First-principles data

At the HSE06 level, SrPbAl2O6 in Fm-3m (remark: doubtful: the cell and its end members may not have kept one structure) shows a mixing enthalpy with respect to Pm-3m SrAlO3 and Pm-3m PbAlO3 of -17.41 meV atom⁻¹.